Computed values

rMGGAC predicts that Hf2VS6 in R-3 has a net spin moment of 0.1 Bohr magnetons per atom.
LAK gives MgLa2VO6 in R-3 a net spin moment of 0.1 Bohr magnetons per atom.
HSEsol predicts that La2NiTiO6 in R-3 (remark: not the ground state) has a net spin moment of 0.2 Bohr magnetons per atom.
HSE06 gives Hf2VSe3Te3 in P3m1 (on the lattice of Hf2TaSe3Te3) a net spin moment of 0.2 Bohr magnetons per atom.